Computed values

hybrid DFT (HSE06) run on Ir2NbRu [P4/mmm], neutral Nb on the Ru site, 32-atom cell, from the pure elements (remark: doubtful: it includes the strain energy of another functional's geometry) finished: ΔEf = 0.11 eV
hybrid DFT (HSE06) run on W5Mo7 [C2/m], Mn substituting for W (next to 6 Mo and 2 W), 1 in 15 finished: electronic density of states near the Fermi level (within about 0.4 eV) = 0.399 states/eV per atom, spin polarization near EF = 3.03 %, maximum local spin moment = 3.954 μB
r2SCAN+rVV10 run on OSc3Sn [P4/mbm] finished: cell volume per atom = 17.5 Å^3/atom
hybrid DFT (HSE06) run on LN-type O3SnZn finished: calculated largest Eg near the Fermi energy = 3.198 eV, calculated gap between the highest occupied and lowest unoccupied levels = 3.198 eV; vs experiment: band gap = 3.4 eV
r2SCAN+D3(BJ)-ATM run on LaVO4 [I41/a], (001) surface, 11.9 Å film finished: surface formation energy = 0.85 J/m2
hybrid DFT (HSE06) run on FeNiSb6 [C2/m], neutral Sb vacancy (site 4 of 4), 32-atom cell, from the pure elements (remark: doubtful: it includes the strain energy of another functional's geometry) finished: ΔEf = 3.00 eV
SOGGA11 run on Al5CaRh [P4/mmm], Pb-for-Al substitution (12-fold site), 1 in 20 finished: substitution energy E_sub = -0.11 eV
hybrid DFT (HSE06) run on Cd2Zn4S5Te [P3] finished: calculated E_gap = 2.63 eV
PBE0 run on BrI2NbO [C2], neutral O vacancy, 30-atom cell finished: calculated gap between the highest occupied and lowest unoccupied levels = 1.289 eV, total spin moment per cell = 2 μB
DFT (PBEsol) run on AlBNP [Pmc2_1], neutral Al vacancy, 64-atom cell, from the pure elements (remark: doubtful: the cell isn't fully relaxed) finished: ΔEf = 4.00 eV
BEEF-vdW run on In2Al4P5As [P3m1], Sn substituting for In (site 1 of 2), 12.5% Sn (remark: doubtful: the moment doesn't fit the electron count, so bands are partly filled on this k-mesh) finished: total spin moment per cell = 0.556 μB, maximum local spin moment = 0.083 μB
DFT (PBEsol) run on In4ScY3 [P4/mmm] finished: bulk modulus B0 = 66 GPa
hybrid DFT (HSE06) run on Ge13SiC2 [P1], Sb substituting for Ge (site 2 of 13), 1 in 26 finished: substitution energy E_sub = 0.40 eV
SOGGA run on Co2CuTi2 [P4/mbm] finished: electronic density of states near the Fermi level (within about 0.4 eV) = 0.779 states/eV per atom
DFT-LDA run on Au2CaIn [P6_3/mmc], Ga-for-In substitution, 1 in 8 finished: electronic density of states near the Fermi level (within about 0.4 eV) = 0.390 states/eV per atom
DFT (r2SCAN) run on (0001)-oriented Ga8Ni6Zn surface [R-3], 9.7 Å film finished: surface formation energy = 1.55 J/m2
DFT-LDA run on (10-10)-oriented Al3IrPd2Y3 surface [P-62m], 18.1 Å film finished: calculated E_gap = 0.00 eV
MACE-MPA-0 (machine-learned potential) run on Co3Ir3Mn3Pb2Si [Imm2] (remark: doubtful: it relaxed to a cell whose proportions differ from the given one's by over 8%) finished: bulk modulus B0 = 175 GPa
DFT (r2SCAN) run on TiNb3C2P2 [P3m1], (11-20) surface, 4.9 Å film finished: workfunction = 4.21 eV
MS-B86bl run on S2V3 [I4/mmm], 2D sheet, 3 layers finished: workfunction = 4.13 eV
DFT (PBEsol) run on (111)-oriented Ag3Te surface [Pm-3m], 9.8 Å film finished: electronic density of states near the Fermi level (within about 0.2 eV) = 0.254 states/eV per atom
hybrid DFT (HSE06) run on GaO4V [Pnc2] finished: ΔEf = -2.12 eV/atom
PBE0 run on Al4AsSb3 [P3m1], neutral Sb-on-As antisite, 72-atom cell finished: calculated largest Eg near the Fermi energy = 1.818 eV, calculated gap between the highest occupied and lowest unoccupied levels = 1.818 eV
DFT (r2SCAN) run on Mn3NPt [P-4m2], neutral Pt on the Mn site (site 2 of 2), 40-atom cell, from the pure elements finished: ΔEf = 0.94 eV